Task: estimate the DFT-PBEsol result for BaGa2H2 (P-3m1) (-1.5% uniaxial strain along [0001]).
Answer: lowest q = 0 optical phonon frequency ν_opt (minus sign if imaginary) 104.9 cm^-1

Q: What does CHGNet 0.3.0 (machine-learned potential) give for InGa2N3 (I-4m2)?
A: The lowest q = 0 optical phonon frequency ν_opt (minus sign if imaginary) is 100.8 cm^-1.

Task: estimate the PET-MAD-S 1.6 (machine-learned potential) result for Si5Ge3 (P-43m) (at 1.5 GPa).
Answer: lowest q = 0 optical phonon frequency ν_opt (minus sign if imaginary) 109.4 cm^-1

Task: estimate the DFT-PBE result for aluminium phosphate (I-4).
Answer: lowest q = 0 optical phonon frequency ν_opt (minus sign if imaginary) 109.8 cm^-1